First-principles data

compound  space group  theory  result
Sr₃NF₃  Pm3̄m, no. 221  r²SCAN + spin-orbit coupling  energy separation between the VBM and the split-off band 0.039 eV; spin-orbit-induced spin splitting in the valence band 0.00 meV; spin-splitting parameter α of the valence band 0.00 eV Å; conduction band spin-splitting energy 0.00 meV; spin-splitting coefficient α for conduction electrons 0.00 eV Å
Sr₃PN  Pm3̄m, no. 221  r²SCAN + spin-orbit coupling  energy separation between the VBM and the split-off band 0.008 eV; spin-orbit-induced spin splitting in the valence band 0.00 meV; spin-splitting parameter α of the valence band 0.00 eV Å; conduction band spin-splitting energy 0.00 meV; spin-splitting coefficient α for conduction electrons 0.00 eV Å
GaMgLa₃Se₇  P6₃, no. 173  r²SCAN + spin-orbit coupling  energy separation between the VBM and the split-off band 0.42 eV; spin-orbit-induced spin splitting in the valence band 9 meV; spin-splitting parameter α of the valence band 0.18 eV Å; conduction band spin-splitting energy 11 meV
Ca₂Sr₂As₂O  I4/mmm, no. 139  r²SCAN + spin-orbit coupling  energy separation between the VBM and the split-off band 0.24 eV; spin-orbit-induced spin splitting in the valence band 0.00 meV; spin-splitting parameter α of the valence band 0.00 eV Å; conduction band spin-splitting energy 0.00 meV; spin-splitting coefficient α for conduction electrons 0.00 eV Å